Computed values

formula; space group; functional; result; measured
mercury bismuth phosphide (HgBiP); P3m1, #156; r²SCAN+rVV10; net moment 0.00 μB per atom; -
arsenolite (As4O6); Fd-3m; PBE0; band gap by PBE0 6.15 eV; band gap 4.0 eV (senarmontite type)
ScIn8(AsF6)7F6; R-3, #148; DFT-r2SCAN; energy of formation -2.36 eV per atom; -
In7VAs8S32; I-4, #82; r²SCAN+rVV10; "density 3.41 g/cm³; energy above competing phases 104 meV/atom; cohesive energy 3.37 eV/atom"; -